## orthorhombic Ni3B (121) surface (space group Pnma, no. 62), treated as non-magnetic
DFT-r2SCAN results
work function φ: 5.1 eV

## orthorhombic PuCe3O8 (space group Cmmm, no. 65)
DFT-r2SCAN results
magnetic moment per atom: 0.3 μ_B/atom